Simulation summary

Q: What does HSE06 hybrid DFT give for K2AgCuF6 (space group #225)?
A: The total magnetic moment per atom is 0.00 μB/atom.

Q: What does r²SCAN+U give for Nd2CoMnO6 (space group #11) (remark: 4f moments left out)?
A: The total magnetic moment per atom is 0.60 μB/atom.

Q: What does vdW-DF-cx give for PbF2 (space group P4/nmm)?
A: The total magnetic moment per atom is 0.00 μB/atom.

Q: What does HSEsol give for Ba2NBr (space group R-3m)?
A: The total magnetic moment per atom is 0.00 μB/atom.

Task: estimate the r²SCAN+rVV10 result for Ba2CaMg3P4 (space group #132).
Answer: total magnetic moment per atom 0.00 μB/atom

Task: estimate the r2SCAN meta-GGA result for Na5Co2S4Br (space group #107).
Answer: total magnetic moment per atom 0.00 μB/atom

Task: estimate the GGA-PBE result for Cs6PtTe2 (space group Fm-3m).
Answer: total magnetic moment per atom 0.00 μB/atom

Task: estimate the r²SCAN+D4 result for NH4N5S4O (space group #12).
Answer: total magnetic moment per atom 0.00 μB/atom

Q: What does r2SCAN meta-GGA give for CsBeAlP2 (space group I-4m2)?
A: The total magnetic moment per atom is 0.00 μB/atom.

Task: estimate the r2SCAN meta-GGA result for AgNbO3 (space group #204).
Answer: total magnetic moment per atom 0.00 μB/atom

Task: estimate the r²SCAN+U+rVV10 result for MnTcBr6 (space group #44).
Answer: total magnetic moment per atom 0.00 μB/atom

Task: estimate the r²SCAN+rVV10 result for SBr2 (space group #41).
Answer: total magnetic moment per atom 0.00 μB/atom

Task: estimate the GGA-PBE result for LaYAl2O6 (space group #26).
Answer: total magnetic moment per atom 0.00 μB/atom

Task: estimate the r²SCAN+U result for NaFeF4 (space group #88).
Answer: total magnetic moment per atom 0.00 μB/atom

Q: What does r2SCAN meta-GGA give for GdPt6Pb (space group #225)?
A: The total magnetic moment per atom is 0.89 μB/atom.

Q: What does r2SCAN meta-GGA give for GdHfRe4 (space group #186)?
A: The total magnetic moment per atom is 1.15 μB/atom.